According to r²SCAN + SOC, tetragonal As$_4$BaCu$_8$ (space group I4/m) (relaxed using the r2SCAN functional) has a ⟨v$_F$⟩ of 4.95 ×10⁵ m/s.

According to GGA-PBEsol, LuCuAs2 (space group P4/nmm) (r2SCAN structure) has a ⟨v$_F$⟩ of 10.9 ×10⁵ m/s.

According to HSE06, tetragonal H$_2$PdZr$_2$ (space group I4/mmm) (relaxed using the r2SCAN functional) has a ⟨v$_F$⟩ of 5.08 ×10⁵ m/s.

According to r²SCAN + SOC, delta-Ni$_3$Sb (relaxed using the r2SCAN functional, a the shortest axis and b the longest) has a ⟨v$_F$⟩ of 4.40 ×10⁵ m/s.

At the LAK level, Cr3Si-type Mo$_3$Os (relaxed using the r2SCAN functional) shows a ⟨v$_F$⟩ of 4.27 ×10⁵ m/s.

At the LAK level, hexagonal PdYZn (space group P-62m) (relaxed using the r2SCAN functional) shows a ⟨v$_F$⟩ of 4.34 ×10⁵ m/s.

At the HSE06 level, D022 Al3Ti (space group I4/mmm) (r2SCAN structure) shows a ⟨v$_F$⟩ of 6.82 ×10⁵ m/s.

At the GGA-PBEsol level, η-TiNi3 (space group P63/mmc) (r2SCAN structure) shows a ⟨v$_F$⟩ of 3.74 ×10⁵ m/s.

At the r²SCAN level, orthorhombic AgBa (space group Pnma) (r²SCAN geometry, b < c < a setting) shows a ⟨v$_F$⟩ of 3.94 ×10⁵ m/s.

At the r²SCAN level, SrAg (space group Pnma) (r2SCAN structure, axes b < c < a) shows a ⟨v$_F$⟩ of 5.39 ×10⁵ m/s.

According to HSE06, orthorhombic Al$_2$Ca$_3$Si$_2$ (space group Immm) (crystal structure from r²SCAN, cell edges a, b, c in order of increasing length) has a ⟨v$_F$⟩ of 6.04 ×10⁵ m/s.

According to LAK, Y2B3C2 (space group Cmmm) (r2SCAN structure, axes a < c < b) has a ⟨v$_F$⟩ of 6.30 ×10⁵ m/s.